Crystal	Space group	Method	Remark	Bulk modulus B0 [GPa]
tetragonal Al4Nb2Sc	I4/mmm	SevenNet-0 (machine-learned potential)	-	112
Pb5S2Se3	I4/mmm	PET-OMAD-S (machine-learned potential)	-	49
NbW3Ru2C3	P3m1	PBEsol	-	288
monoclinic NbTiGe2Si2	C2	PBEsol	-	155
orthorhombic AuRbS	Cmcm	PBEsol	-	15
trigonal PbBaSO6	P312	PBEsol	-	95
LaIrSiN	P4/nmm	MACE-MPA-0 (machine-learned potential)	-	134
triclinic Pb5SnC4Ge2	P1	PET-MAD-S 1.6 (machine-learned potential)	-	69
BaSrNi2Ru2Ge4	C222	MACE-MPA-0 (machine-learned potential)	-	57
orthorhombic AuMgSr2	Amm2	PBEsol	-	28
monoclinic In2Al2GaBAs6	Cm	PBEsol	-	70
rhombohedral Cd4ZnS2Te3	R3m	MACE-MPA-0 (machine-learned potential)	-	41
rhombohedral LaSbO3	R3m	PBEsol	-	51
tetragonal PtPd5	P4/mmm	MACE-MPA-0 (machine-learned potential)	-	161
Y2PSb	P4/mmm	MACE-MPA-0 (machine-learned potential)	-	70
monoclinic CaTlNaS2	C2/m	PET-OMAD-S+D3(BJ) (machine-learned potential)	-	43
orthorhombic In6PAs5	C222	PBEsol	-	57
tetragonal InCu2Sr2Si	P4mm	PBEsol	-	47
trigonal Pb2Mn3Sc	P-3m1	MACE-MPA-0 (machine-learned potential)	not the ground state	65
rhombohedral Ga3VZr2	R-3m	HSE06	-	121
orthorhombic In3Zn3Co3ZrHf2	Imm2	PBEsol	-	141
monoclinic In3Zr6C2As	Cm	PBEsol	-	111
rhombohedral HgCd2Be2S5	R3m	PET-OMat-S+D3(BJ) (machine-learned potential)	-	65
tetragonal IrTa7	I4/mmm	HSE03	-	228
cubic CrMgBa2O6	Fm-3m	PET-MAD-S 1.6 (machine-learned potential)	-	137
Ag2AlBSe4	I-4	r²SCAN	-	69
cubic SnZrRaBaO6	F-43m	LDA	-	170
orthorhombic MgZr4Sc	Cmmm	PET-MAD-S 1.6 (machine-learned potential)	doubtful: the cell is unstable against strain in DFT	59
hexagonal ZnNiBaH6	P-6m2	PBEsol	-	60
trigonal BiAlCsH	P3m1	PBEsol	-	24
rhombohedral KSbTe2	R3m	PET-MAD-S 1.6 (machine-learned potential)	-	26
trigonal Al3NP2	P3m1	PBEsol	-	102